Computed values

crystal & theory & remark & ΔE_ads from the free atom (negative = exothermic) [eV] \\
\hline
a single Ru adatom on Cu(111) with Co in a quarter of its top layer & r2SCAN+rVV10 & this method missed its lab check on metal adatoms; the added element's arrangement is assumed & -4.141 \\
individual Ru ad-atom on Ru(0001) whose topmost layer has one in four atoms replaced by Mo & r2SCAN+rVV10 & this method missed its lab check on metal adatoms; the added element's arrangement is assumed & -5.422 \\
single Ru adatom on the Mo_0.75W_0.25 top layer of Mo(110) & r2SCAN+rVV10 & this method missed its lab check on metal adatoms; the added element's arrangement is assumed & -6.391 \\